Computed values

We ran DFT-r2SCAN on Ga5As3S3 (space group Pmm2) and found that its maximum e_33 over all directions is 0.30 C m⁻², its longitudinal piezoelectric d constant maximised over direction is 3.3 pC/N, its largest shear piezoelectric modulus d is 7.1 pC/N, its hydrostatic charge coefficient d_h (absolute value) is 0.6 pC/N, its maximum g_33 over all directions is 30.4 mV m/N and its square of the maximum thickness-mode electromechanical coupling factor is 0.7 %. We ran r²SCAN and HSE06 on Gd3CuGeS7 (space group P63) and found that its maximum e_33 over all directions is 1.67 C m⁻², its longitudinal piezoelectric d constant maximised over direction is 44.9 pC/N, its largest shear piezoelectric modulus d is 48.6 pC/N, its hydrostatic charge coefficient d_h (absolute value) is 11.5 pC/N, its maximum g_33 over all directions is 184 mV m/N and its square of the maximum thickness-mode electromechanical coupling factor is 18.8 %.